Simulation summary

tungsten tin sulfide (WSnS4) (Cm, #8), 2D sheet, 2-layer by rVV10 -> DOS within ~0.2 eV of EF 0.344 states/eV per atom
SrPd2Al (Pmmn), (010) surface, 3.4 Å film by mBEEF (remark: doubtful) -> DOS within ~0.2 eV of EF 1.411 states/eV per atom
scandium tungsten carbide (Sc2W2C3) (C2/m, #12), (001) facet, 10.3 Å thick by GGA-PBEsol -> DOS within ~0.2 eV of EF 0.618 states/eV per atom
tin manganese telluride (Sn2MnTe4) (C2/m, #12) by GGA-PBEsol -> DOS within ~0.2 eV of EF 0.415 states/eV per atom, spin polarisation near the Fermi level 25.21 %, shear modulus (VRH average) 11.03 GPa, Young's modulus (Voigt–Reuss–Hill average) 30.11 GPa, largest single-site spin moment (m_max) 3.639 μ_B, isotropic Poisson ratio (VRH) 0.365
magnesium aluminum boride (MgAl2B6) (P6/mmm, #191), (10-10) facet, 13.6 Å thick by HSE -> DOS within ~0.2 eV of EF 0.131 states/eV per atom
Pd3Ni (P63/mmc), (0001) surface, 4.4 Å film by r²SCAN (remark: doubtful: the cells may be in different spin or electronic states, so their differences needn't come from the stated change) -> DOS within ~0.2 eV of EF 0.815 states/eV per atom, spin polarisation near the Fermi level -54.49 %
Y2Nb2C3 (C2/m) by v2-sregTM -> DOS within ~0.2 eV of EF 0.484 states/eV per atom
Mg-La-Pd-In compound Mg3La3Pd2In (P-62m, #189), (10-10) facet, 6.5 Å thick by r²SCAN -> DOS within ~0.2 eV of EF 0.775 states/eV per atom
cobalt palladium arsenide (CoPdAs6) (C2/m, #12), (100) facet, 8.4 Å thick by DFT-LDA -> DOS within ~0.2 eV of EF 0.265 states/eV per atom
Pt2Cu5 (C2/c), (001) surface, 6.8 Å film by GGA-PBEsol -> DOS within ~0.2 eV of EF 0.453 states/eV per atom
Cr-Rh compound CrRh3 (I4/mmm, #139) by TASK -> DOS within ~0.2 eV of EF 1.012 states/eV per atom, Fermi velocity averaged over the Fermi surface 4.064 10⁵ m/s, spin polarisation near the Fermi level 16.62 %, largest single-site spin moment (m_max) 3.379 μ_B
Ba-Pt-Pd-In compound BaPtPdIn2 (P4/nmm, #129), (100) facet, 4.7 Å thick by GGA-PBEsol (remark: doubtful) -> DOS within ~0.2 eV of EF 0.422 states/eV per atom